{"formula": "clean W(110) surface", "case": "iodoethane adsorbed, 1.13 nm² cell", "xc": "transition-state theory on r2SCAN+rVV10", "Arrhenius parameter Ea of molecular desorption at 250 °C [eV]": 1.47, "log10(A_des / s⁻¹) for molecular desorption at 250 °C": 16.3, "base-10 logarithm of the rate constant for desorption of the intact molecule in s⁻¹ at 150 °C": -1.2, "base-10 logarithm of the rate constant for desorption of the intact molecule in s⁻¹ at 250 °C": 2.2, "base-10 logarithm of the rate constant for desorption of the intact molecule in s⁻¹ at 350 °C": 4.4, "base-10 logarithm of the rate constant for desorption of the intact molecule in s⁻¹ at 450 °C": 6.0}
{"formula": "uncovered (111) face of In₂O₃ in its bixbyite form", "case": "surface In atom (bonded to 4 O, and to Cl of the adsorbate; 1.0 Å below the adsorbate-free surface's top heavy atom) beside reacted MoO2Cl2 (split into ClMoO2 (on In and O) and Cl (on In)), coverage 0.56 per nm²", "xc": "r2SCAN ΔSCF on r2SCAN+rVV10 geometries", "remark": "its lab check passed, but had no case like this; its calibration, in a metal, may not carry over; other products may be lower", "indium 3d5/2 ionisation energy referred to the adsorbate-free surface's vacuum level after calibration against a single measured line [eV]": 449.92}